DFT results

Within r2SCAN, orthorhombic Gd-Zn compound GdZn2 (Imma, #74) is found to have a minimum Zn–Zn interatomic distance of 2.57 Å and a minimum gadolinium–zinc bond distance d_min of 3.06 Å.